Compound & Space group & System & Theory & Calculated smallest valence-to-conduction band gap at the same k-point [eV] \\
\hline
Ag$_{2}$Cl$_{6}$PbSr & R$\bar{3}$ & [1$\bar{1}$00] axis strained uniaxially by +1.5% & SG4 & 3.305 \\